Calculated properties

LaRuRhAs2 (#119), neutral vacant La site, 25-atom supercell, referenced to the pure elements / r2SCAN-L (remark: doubtful: it includes the strain energy of another functional's geometry) / formation energy: 3.08 eV
Nb4MoCN4 (#156), neutral vacant Nb site (site 4 of 4), periodic cell with 40 atoms / PBEsol / DOS near EF (about ±0.4 eV): 0.288 states/eV per atom
Rb4CuSi2O7 (P-1), neutral O vacancy (site 4 of 4), 28-atom cell, from the pure elements / r2SCAN+D4 (remark: doubtful: it includes the strain energy of another functional's geometry) / formation energy: 5.08 eV
ScZnSn (Pnma) / PET-MAD-S 1.6 (machine-learned potential) / volume: 20.1 Å³/atom
magnesium germanium arsenide (#122), Ru-on-Ge substitution, 1 in every 8 substituted / r2SCAN / ΔE_sub: 1.18 eV
Ti5In (#38) / r2SCAN+D3(BJ) / heat of formation: -0.07 eV/atom
In2GaTe2Se (#44), (100) surface plane, film 8.4 angstroms in thickness / MS-PBEl / work function φ: 4.47 eV
Cu4BiP10 (#160), neutral Bi antisite on the Cu site (3-fold site), periodic cell with 30 atoms / r2SCAN / DOS near EF (about ±0.4 eV): 0.218 states/eV per atom
SnGe4S2Te3 (Cm), neutral Te vacancy (site 2 of 3), 30-atom cell, from the pure elements / HSE06 (remark: doubtful: it includes the strain energy of another functional's geometry) / formation energy: 1.39 eV
Mg2SnZnO4 (Pm), neutral Sn-on-Mg antisite (site 1 of 2), 32-atom cell, from the pure elements / r2SCAN / formation energy: 4.08 eV
SrH2PbO2Br2 (#8), (010) surface plane, film 8.1 angstroms in thickness / r2SCAN / ionization energy: 5.89 eV
Ba2HgSb2 (#36), neutral vacant Hg site, 30-atom supercell, referenced to the pure elements / PBEsol (remark: doubtful) / formation energy: 1.73 eV
PtNi3 (R-3m), (10-10) surface, 5.3 Å film / r2SCAN / DOS near EF (about ±0.2 eV): 0.863 states/eV per atom / spin polarization ratio near the Fermi energy: -61.78 % / largest local spin magnetic moment μ_spin: 1.120 μB
V2MoGe6 (#21), (001) surface plane, film 6.6 angstroms in thickness / HSE06 / work function φ: 4.16 eV
molybdenum triselenide (#63) / r2SCAN+rVV10 / heat of formation: -0.08 eV/atom
Zr3PdZn2 (#123) / PET-OMat-S (machine-learned potential) (remark: without LO-TO splitting) / highest phonon wavenumber at q = 0 (without LO–TO splitting): 184 cm⁻¹